Computed values

Calculations on Mo on Ge's site in rutile GeO2 in P42/mnm (charge +1, spin 1/2, about D2h symmetry, nucleus: Ge with 6 O at 1.85 to 1.92 Å, 2.94 Å from the atom with the most spin, mean of 2 alike) with r²SCAN on HSE06 geometries (remark: the isotropic part lacks core polarization) yield an isotropic ⁷³Ge hyperfine constant of -54.9 MHz and a b(⁷³Ge) (hyperfine tensor with A∥ = a + 2b) of -0.89 MHz.
With DD-PBE0 on HSE06 geometries, we obtain for the Ti interstitial in diamond-cubic Ge (at the measured lattice, charge +2, spin 1, about C3v symmetry, nucleus: Ge with 4 Ge at 2.44 to 2.45 Å, 6.18 Å from the atom with the most spin, mean of 3 alike) (remark: the isotropic part lacks core polarization) an isotropic ⁷³Ge hyperfine constant of -1.90 MHz and a b(⁷³Ge) (hyperfine tensor with A∥ = a + 2b) of -0.09 MHz.